DFT results

[RPBE] TiN(100)-supported Fe_5 cluster (bare support), lowest-energy structure found, unreacted with the surface (remark: the same calculation in r2SCAN+rVV10 missed its lab check; its magnetic state differs between methods): energy gain per atom on clustering of isolated adatoms (positive if clustering is favourable) = 1.11 eV, detachment energy of one atom to an isolated adatom = 1.76 eV, formation energy per metal atom (reference: bulk metal) = 1.31 eV, cohesive energy per atom of the adsorbed cluster, including its bonding to the surface, vs. free atoms (positive = bound) = 2.97 eV, reaction energy for dissociation into adsorbed fragments of 3 and 2 atoms = 2.36 eV
[r2SCAN+rVV10] adsorbed W4 cluster on the basal plane of monolayer 1T-HfS2, lowest-energy structure found, unreacted with the surface (remark: this method missed its lab check; rests on an intact structure that is metastable against reacting with the surface): energy gain per atom on clustering of isolated adatoms (positive if clustering is favourable) = 0.57 eV, detachment energy of one atom to an isolated adatom = 1.52 eV, formation energy per metal atom (reference: bulk metal) = 3.45 eV, cohesive energy per atom of the adsorbed cluster, including its bonding to the surface, vs. free atoms (positive = bound) = 4.90 eV, reaction energy for dissociation into adsorbed fragments of 2 and 2 atoms = 3.78 eV
[r2SCAN+rVV10] a 2-atom Ir cluster on bare α-Al2O3(0001), lowest form found, unreacted with the surface (remark: this method missed its lab check; the flat form isn't level): energy gain per atom on clustering of isolated adatoms (positive if clustering is favourable) = 1.59 eV, detachment energy of one atom to an isolated adatom = 3.17 eV, formation energy per metal atom (reference: bulk metal) = 3.79 eV, cohesive energy per atom of the adsorbed cluster, including its bonding to the surface, vs. free atoms (positive = bound) = 3.79 eV
[DFT (PBEsol)] 2-atom Mo nanocluster on the CH3-capped Si(111) surface, one CH3 per top Si atom, lowest-energy structure found, unreacted with the surface (remark: the same calculation in r2SCAN+rVV10 missed its lab check; an atom lies within the surface; includes the cost of raising sunken adatoms to the surface; rests on an intact structure that is metastable against reacting with the surface): energy gain per atom on clustering of isolated adatoms (positive if clustering is favourable) = -1.02 eV, detachment energy of one atom to an isolated adatom = -2.04 eV
[rev-vdW-DF2] a 3-atom Ru cluster on β-Si3N4(0001) with 6.0 Si-H and 6.0 NH per nm², lowest form found, including any reaction with the surface (remark: the same calculation in r2SCAN+rVV10 missed its lab check; it reacts with the surface, and a lower structure may well be missing): energy gain per atom on clustering of isolated adatoms (positive if clustering is favourable) = 1.60 eV, formation energy per metal atom (reference: bulk metal) = 2.81 eV, cohesive energy per atom of the adsorbed cluster, including its bonding to the surface, vs. free atoms (positive = bound) = 4.35 eV
[HSE06+D3(BJ)//r2SCAN+rVV10] adsorbed Ir2 cluster on an α-cristobalite SiO2(101) slab with areal densities of 2.4 nm⁻² for OSi(CH3)3 and 2.4 nm⁻² for OH, lowest-energy structure found, unreacted with the surface (remark: the same calculation in r2SCAN+rVV10 missed its lab check; may include a change of the surface itself; an atom lies within the surface; rests on an intact structure that is metastable against reacting with the surface): energy gain per atom on clustering of isolated adatoms (positive if clustering is favourable) = 0.85 eV, detachment energy of one atom to an isolated adatom = 1.70 eV, cohesive energy per atom of the adsorbed cluster, including its bonding to the surface, vs. free atoms (positive = bound) = 2.51 eV
[DFT (PBEsol)] Co_2/θ-TaN(0001)-Ta (clean surface, Ta-terminated), lowest-energy structure found, unreacted with the surface (remark: the same calculation in r2SCAN+rVV10 missed its lab check; its magnetic state differs between methods): energy gain per atom on clustering of isolated adatoms (positive if clustering is favourable) = -0.04 eV, detachment energy of one atom to an isolated adatom = -0.08 eV, formation energy per metal atom (reference: bulk metal) = 0.18 eV, cohesive energy per atom of the adsorbed cluster, including its bonding to the surface, vs. free atoms (positive = bound) = 5.64 eV
[DFT (PBEsol)] a 5-atom W cluster on Ag(111), lowest form found, unreacted with the surface (remark: the same calculation in r2SCAN+rVV10 missed its lab check; rests on an intact structure that is metastable against reacting with the surface): energy gain per atom on clustering of isolated adatoms (positive if clustering is favourable) = 3.45 eV, detachment energy of one atom to an isolated adatom = 4.53 eV, formation energy per metal atom (reference: bulk metal) = 2.94 eV, cohesive energy per atom of the adsorbed cluster, including its bonding to the surface, vs. free atoms (positive = bound) = 6.20 eV, reaction energy for dissociation into adsorbed fragments of 3 and 2 atoms = 4.17 eV
[RPBE] adsorbed Ta cluster of size n = 6 on Ru(0001), lowest-energy structure found, unreacted with the surface (remark: the same calculation in r2SCAN+rVV10 missed its lab check; a larger cell may hold a lower, longer shape): energy gain per atom on clustering of isolated adatoms (positive if clustering is favourable) = -0.13 eV, detachment energy of one atom to an isolated adatom = -0.19 eV, formation energy per metal atom (reference: bulk metal) = 0.39 eV, cohesive energy per atom of the adsorbed cluster, including its bonding to the surface, vs. free atoms (positive = bound) = 7.09 eV, reaction energy for dissociation into adsorbed fragments of 4 and 2 atoms = -0.10 eV, reaction energy for dissociation into adsorbed fragments of 3 and 3 atoms = -0.29 eV
[rev-vdW-DF2] MgO(100)-supported Ta_4 cluster (bare support), lowest-energy structure found, unreacted with the surface (remark: the same calculation in r2SCAN+rVV10 missed its lab check): energy gain per atom on clustering of isolated adatoms (positive if clustering is favourable) = 3.23 eV, detachment energy of one atom to an isolated adatom = 5.27 eV, formation energy per metal atom (reference: bulk metal) = 3.12 eV, cohesive energy per atom of the adsorbed cluster, including its bonding to the surface, vs. free atoms (positive = bound) = 5.13 eV, reaction energy for dissociation into adsorbed fragments of 2 and 2 atoms = 4.67 eV
[rev-vdW-DF2] a 6-atom Ti cluster on monolayer WS2, lowest form found, unreacted with the surface (remark: the same calculation in r2SCAN+rVV10 missed its lab check; rests on an intact structure that is metastable against reacting with the surface): energy gain per atom on clustering of isolated adatoms (positive if clustering is favourable) = 1.67 eV, detachment energy of one atom to an isolated adatom = 2.12 eV, formation energy per metal atom (reference: bulk metal) = 1.56 eV, cohesive energy per atom of the adsorbed cluster, including its bonding to the surface, vs. free atoms (positive = bound) = 3.83 eV, reaction energy for dissociation into adsorbed fragments of 4 and 2 atoms = 2.56 eV, reaction energy for dissociation into adsorbed fragments of 3 and 3 atoms = 0.45 eV
[RPBE] adsorbed Co cluster of size n = 4 on Cu(111), lowest-energy structure found, unreacted with the surface (remark: the same calculation in r2SCAN+rVV10 missed its lab check): energy gain per atom on clustering of isolated adatoms (positive if clustering is favourable) = 0.65 eV, detachment energy of one atom to an isolated adatom = 1.05 eV, formation energy per metal atom (reference: bulk metal) = 1.30 eV, cohesive energy per atom of the adsorbed cluster, including its bonding to the surface, vs. free atoms (positive = bound) = 3.05 eV, reaction energy for dissociation into adsorbed fragments of 2 and 2 atoms = 1.46 eV
[DFT (PBEsol)] a 4-atom Ta cluster on monolayer MoS2, lowest form found, unreacted with the surface (remark: the same calculation in r2SCAN+rVV10 missed its lab check; rests on an intact structure that is metastable against reacting with the surface): energy gain per atom on clustering of isolated adatoms (positive if clustering is favourable) = 2.46 eV, detachment energy of one atom to an isolated adatom = 3.36 eV, formation energy per metal atom (reference: bulk metal) = 2.81 eV, cohesive energy per atom of the adsorbed cluster, including its bonding to the surface, vs. free atoms (positive = bound) = 6.13 eV
[DFT (PBEsol)] TaC(100)-supported Rh_2 cluster (bare support), lowest-energy structure found, unreacted with the surface (remark: the same calculation in r2SCAN+rVV10 missed its lab check): energy gain per atom on clustering of isolated adatoms (positive if clustering is favourable) = 0.33 eV, detachment energy of one atom to an isolated adatom = 0.66 eV, formation energy per metal atom (reference: bulk metal) = 0.75 eV, cohesive energy per atom of the adsorbed cluster, including its bonding to the surface, vs. free atoms (positive = bound) = 5.93 eV
[rev-vdW-DF2] a 4-atom Au cluster on bare wurtzite ZnO(10-10), lowest form found, unreacted with the surface (remark: the same calculation in r2SCAN+rVV10 missed its lab check; a larger cell may hold a lower, longer shape): energy gain per atom on clustering of isolated adatoms (positive if clustering is favourable) = 0.99 eV, detachment energy of one atom to an isolated adatom = 1.76 eV, formation energy per metal atom (reference: bulk metal) = 0.90 eV, cohesive energy per atom of the adsorbed cluster, including its bonding to the surface, vs. free atoms (positive = bound) = 2.47 eV, reaction energy for dissociation into adsorbed fragments of 2 and 2 atoms = 0.47 eV
[RPBE] Ru_2 on clean tetragonal W2N(001) (β-Mo2N structure), lowest-energy structure found, unreacted with the surface (remark: the same calculation in r2SCAN+rVV10 missed its lab check; rests on an intact structure that is metastable against reacting with the surface; the surface is metastable, as it has a lower form): energy gain per atom on clustering of isolated adatoms (positive if clustering is favourable) = -0.31 eV, detachment energy of one atom to an isolated adatom = -0.62 eV, formation energy per metal atom (reference: bulk metal) = 1.17 eV, cohesive energy per atom of the adsorbed cluster, including its bonding to the surface, vs. free atoms (positive = bound) = 4.80 eV
[DFT (PBEsol)] adsorbed W cluster of size n = 6 on Ta(110), lowest-energy structure found, unreacted with the surface (remark: the same calculation in r2SCAN+rVV10 missed its lab check): energy gain per atom on clustering of isolated adatoms (positive if clustering is favourable) = 0.81 eV, detachment energy of one atom to an isolated adatom = 1.32 eV, formation energy per metal atom (reference: bulk metal) = 1.09 eV, cohesive energy per atom of the adsorbed cluster, including its bonding to the surface, vs. free atoms (positive = bound) = 8.05 eV, reaction energy for dissociation into adsorbed fragments of 4 and 2 atoms = 1.51 eV, reaction energy for dissociation into adsorbed fragments of 3 and 3 atoms = 1.81 eV